* MgO (space group Fm-3m), in shear on (110) along [001], other stresses relaxed: r2SCAN d(Mg–O) of the most stretched bond at shear strain γ = 17.5% 2.122 angstrom, d(Mg–O) of the most stretched bond at shear strain γ = 21% 2.134 angstrom, d(Mg–O) of the most stretched bond at shear strain γ = 24.5% 2.150 angstrom, d(Mg–O) of the most stretched bond at shear strain γ = 28% 2.172 angstrom